Computed values

compound, system, method, remark, result
low-density amorphous InGaZnO4 (5.53 g/cm³), "Ga atom (bonded to 4 O at 1.82 to 1.88 Å), defect-free, quenched sample 3", DFT-r2SCAN, such values missed their lab check; a learned potential made the glass, C_Q(⁷¹Ga) -11.2 MHz; EFG tensor asymmetry 0.82
amorphous In-Ga oxide (In:Ga = 2:1), "Ga atom (bonded to 6 O; 3.47 Å from the defect) at interstitial H (charge -1; as H on metal; nearest metals In at 1.9 Å, Ga at 2.4 Å, In at 2.6 Å, Ga at 2.9 Å and In at 3.0 Å)", DFT-r2SCAN, such values missed their lab check; a learned potential made the glass; usually not the lowest form at this charge, C_Q(⁷¹Ga) 16.6 MHz; EFG tensor asymmetry 0.71
"In-Ga-Zn oxide (amorphous, 4:2:3 metal atomic ratio)", "Ga atom (bonded to 4 O; 3.12 Å from the defect) at an O vacancy (charge 0; the missing O was bonded to 1 In, 1 Ga and 1 Zn; nearest metals In at 1.4 Å, Zn at 1.9 Å, Zn at 2.7 Å, Ga at 3.1 Å and In at 3.4 Å)", DFT-r2SCAN, "such values missed their lab check; a learned potential made the glass; the sign means little, as η is near 1", C_Q(⁷¹Ga) -19.0 MHz; EFG tensor asymmetry 0.97
amorphous In-Ga-Zn oxide (In:Ga:Zn = 5:1:6), "Ga atom (bonded to 5 O; 3.81 Å from the defect) at interstitial H (charge -1; as a hydroxyl; nearest metals Zn at 2.4 Å, Zn at 2.5 Å, In at 2.7 Å, Zn at 2.9 Å and Zn at 3.3 Å)", LAK on r2SCAN geometries, "such values missed their lab check; a learned potential made the glass; it may ionize in a larger cell; metals trap two of the electrons, and in HSE06 such forms are almost never as stable as charge +1", C_Q(⁷¹Ga) -21.6 MHz
"In-Ga-Zn oxide (amorphous, 3:1:1 metal atomic ratio)", "Ga atom (bonded to 4 O; 3.00 Å from the defect) at an O vacancy holding one H (charge +1; as H on metal; the missing O was bonded to 2 In and 2 Zn; nearest metals Zn at 1.8 Å, In at 2.2 Å, Zn at 2.6 Å, In at 3.1 Å and Ga at 3.1 Å)", DFT-r2SCAN, such values missed their lab check; a learned potential made the glass, C_Q(⁷¹Ga) -17.5 MHz; EFG tensor asymmetry 0.76
"In-Ga-Zn oxide (amorphous, 1:3:6 metal atomic ratio)", "Ga atom (bonded to 5 O at 1.83 to 2.21 Å), defect-free, quenched sample 2", LAK on r2SCAN geometries, such values missed their lab check; a learned potential made the glass, C_Q(⁷¹Ga) -22.8 MHz
Ga2O3 (amorphous), "Ga atom (bonded to 5 O; 3.55 Å from the defect) at an O vacancy (charge +2; the missing O was bonded to 4 Ga; nearest metals Ga at 2.1 Å, Ga at 2.2 Å, Ga at 2.3 Å, Ga at 2.4 Å and Ga at 3.3 Å)", DFT-r2SCAN, such values missed their lab check; a learned potential made the glass, C_Q(⁷¹Ga) 9.9 MHz; EFG tensor asymmetry 0.45
amorphous In-Ga-Zn oxide (In:Ga:Zn = 2:2:1), "Ga atom (bonded to 4 O at 1.79 to 1.88 Å), defect-free, quenched sample 5", LAK on r2SCAN geometries, "such values missed their lab check; a learned potential made the glass; the sign means little, as η is near 1", C_Q(⁷¹Ga) -17.8 MHz
"In-Ga-Zn oxide (amorphous, 2:1:2 metal atomic ratio)", "Ga atom (bonded to 5 O; 3.86 Å from the defect) at an O vacancy holding one H (charge +1; as H on metal; the missing O was bonded to 2 In and 2 Zn; nearest metals Zn at 1.8 Å, Zn at 1.9 Å, In at 2.2 Å, In at 2.6 Å and Ga at 3.4 Å)", HSE06 on r2SCAN geometries, such values missed their lab check; a learned potential made the glass, C_Q(⁷¹Ga) 12.0 MHz
amorphous In-Ga oxide (In:Ga = 1:2), "Ga atom (bonded to 4 O; 3.73 Å from the defect) at interstitial H (charge +1; as a hydroxyl; nearest metals Ga at 2.5 Å, Ga at 2.6 Å, In at 2.7 Å, Ga at 2.7 Å and In at 2.9 Å)", HSE06 on r2SCAN geometries, such values missed their lab check; a learned potential made the glass; includes a lasting rearrangement of the glass, C_Q(⁷¹Ga) 20.2 MHz
"In-Ga-Zn oxide (amorphous, 1:3:2 metal atomic ratio)", "Ga atom (bonded to 4 O; 2.39 Å from the defect) at interstitial H (charge -1; as a hydroxyl; nearest metals Ga at 2.4 Å, Ga at 2.5 Å, Ga at 2.5 Å, Ga at 2.7 Å and In at 3.3 Å)", DFT-r2SCAN, "such values missed their lab check; a learned potential made the glass; it may ionize in a larger cell; metals trap two of the electrons, and in HSE06 such forms are almost never as stable as charge +1; the sign means little, as η is near 1", C_Q(⁷¹Ga) 15.8 MHz; EFG tensor asymmetry 0.98
"In-Ga-Zn oxide (amorphous, 1:2:1 metal atomic ratio)", "Ga atom (bonded to 4 O at 1.82 to 1.89 Å), defect-free, quenched sample 3", LAK on r2SCAN geometries, such values missed their lab check; a learned potential made the glass, C_Q(⁷¹Ga) 36.2 MHz
"In-Ga-Zn oxide (amorphous, 2:1:1 metal atomic ratio)", "Ga atom (bonded to 4 O; 3.01 Å from the defect) at an O vacancy holding two H (charge +2; as one H on metal and a hydroxyl; the missing O was bonded to 1 In, 1 Ga and 1 Zn; nearest metals Ga at 1.8 Å, Zn at 2.1 Å, In at 2.1 Å, Ga at 3.0 Å and Zn at 3.6 Å)", LAK on r2SCAN geometries, such values missed their lab check; a learned potential made the glass; includes a lasting rearrangement of the glass, C_Q(⁷¹Ga) 24.6 MHz
amorphous Ga-Zn mixed oxide with a molar Ga-to-Zn ratio of 1:1, "Ga atom (bonded to 4 O at 1.83 to 1.88 Å), defect-free, quenched sample 1", DFT-r2SCAN, such values missed their lab check; a learned potential made the glass, C_Q(⁷¹Ga) 20.5 MHz; EFG tensor asymmetry 0.44
"In-Ga-Zn oxide (amorphous, 3:1:2 metal atomic ratio)", "Ga atom (bonded to 4 O and 1 H; to 5 O without the defect; 2.16 Å from the defect) at interstitial H (charge -1; as H on metal; nearest metals In at 1.8 Å, Ga at 2.2 Å, Zn at 2.3 Å, In at 3.1 Å and In at 3.3 Å)", LAK on r2SCAN geometries, such values missed their lab check; a learned potential made the glass; usually not the lowest form at this charge, C_Q(⁷¹Ga) 19.9 MHz
amorphous Ga-Zn oxide (Ga:Zn = 5:1), "Ga atom (bonded to 5 O at 1.87 to 1.94 Å), defect-free, quenched sample 1", HSE06 on r2SCAN geometries, such values missed their lab check; a learned potential made the glass, C_Q(⁷¹Ga) 12.2 MHz
"In-Ga-Zn oxide (amorphous, 1:1:2 metal atomic ratio)", "Ga atom (bonded to 4 O; 3.55 Å from the defect) at an O vacancy holding one H (charge +1; as H on metal; the missing O was bonded to 1 In, 1 Ga and 2 Zn; nearest metals In at 2.0 Å, Zn at 2.3 Å, Zn at 2.4 Å, Ga at 2.7 Å and Zn at 3.5 Å)", LAK on r2SCAN geometries, such values missed their lab check; a learned potential made the glass; includes a lasting rearrangement of the glass, C_Q(⁷¹Ga) 12.0 MHz
"In-Ga-Zn oxide (amorphous, 1:4:1 metal atomic ratio)", "Ga atom (bonded to 4 O; to 5 O without the defect; 3.40 Å from the defect) at an O vacancy (charge 0; the missing O was bonded to 1 In and 2 Ga; nearest metals Ga at 1.3 Å, Ga at 1.6 Å, In at 2.2 Å, In at 3.4 Å and Ga at 3.4 Å)", DFT-r2SCAN, such values missed their lab check; a learned potential made the glass, C_Q(⁷¹Ga) 13.9 MHz; EFG tensor asymmetry 0.41
amorphous In-Ga mixed oxide with a molar In-to-Ga ratio of 1:1, "Ga atom (bonded to 4 O at 1.83 to 1.87 Å) (the higher in coupling of 2 such), defect-free, quenched sample 3", HSE06 on r2SCAN geometries, such values missed their lab check; a learned potential made the glass, C_Q(⁷¹Ga) 10.1 MHz
amorphous Ga-Zn mixed oxide with a molar Ga-to-Zn ratio of 2:1, "Ga atom (bonded to 5 O; 2.71 Å from the defect) at interstitial H (charge +1; as a hydroxyl; nearest metals Ga at 2.4 Å, Zn at 2.5 Å, Ga at 2.7 Å, Ga at 2.8 Å and Zn at 2.8 Å)", DFT-r2SCAN, such values missed their lab check; a learned potential made the glass, C_Q(⁷¹Ga) -15.8 MHz; EFG tensor asymmetry 0.20
amorphous In-Ga mixed oxide with a molar In-to-Ga ratio of 1:5, "Ga atom (bonded to 4 O at 1.83 to 1.88 Å) (the lower in coupling of 2 such), defect-free, quenched sample 1", DFT-r2SCAN, "such values missed their lab check; a learned potential made the glass; the sign means little, as η is near 1", C_Q(⁷¹Ga) 6.8 MHz; EFG tensor asymmetry 0.93